First-principles data

r2SCAN ΔSCF on r2SCAN+rVV10 geometries gives a C atom (bonded to O and 2 C; C-O 1.25 Å, C-C 1.39 to 1.54 Å) of intact adsorbed hexafluoroacetylacetone (enol) on amorphous Al2O3 with 7.2 OH per nm² (coverage 0.90 per nm²) (remark: not checked against measurements; one small patch, and a learned potential made the glass; the surface is metastable, as it has a lower form; less sure, as electrons probably drifted into a level that the hole pulls down) a core-level C 1s binding-energy shift (relative to C bonded to O and 2 C in gaseous Hhfac, 1.23, 1.43 and 1.54 Å from its heavy neighbours) of -1.40 eV and a final-state (screening) part of the C 1s shift (relative to C bonded to O and 2 C in gaseous Hhfac, 1.23, 1.43 and 1.54 Å from its heavy neighbours) of -1.33 eV. r2SCAN ΔSCF on r2SCAN+rVV10 geometries predicts that a C atom (in C11H21O2; bonded to 4 C; one of 2 alike) of reacted 2,2,6,6-tetramethyl-3,5-heptanedione (enol) (turned into C11H21O2 (with H from the slab, on Si)) on silicon (100) surface in the 2×1 reconstruction with one hydrogen atom bonded to each dimer atom (coverage 0.42 per nm²) (remark: not checked against measurements; other products may be lower) has a core-level C 1s binding-energy shift (relative to C bonded to 4 C in gaseous Hthd, 1.53, 1.53, 1.54 and 1.54 Å from its heavy neighbours) of -1.20 eV, an initial-state part of the C 1s shift (relative to C bonded to 4 C in gaseous Hthd, 1.53, 1.53, 1.54 and 1.54 Å from its heavy neighbours) of 0.00 eV and a final-state (screening) part of the C 1s shift (relative to C bonded to 4 C in gaseous Hthd, 1.53, 1.53, 1.54 and 1.54 Å from its heavy neighbours) of -1.20 eV.